First-principles data

compound, case, functional, platinum–carboxyl oxygen bond length [Å], Pt–N(amine) bond length [Å], shortest bond distance r(Pt–OH) [Å], longest Pt–OH bond length [Å], bond length R(Pt–OH₂) [Å]
aqueous [Pt(C2H4NO2)(OH)3(H2O)], "octahedral, singlet, ligand bound by 1 amine N and 1 carboxyl O; ligand, in any protonation state: glycinate", B3LYP-D4/C-PCM with no outer waters, 2.048, 2.075, 1.963, 1.995, 2.109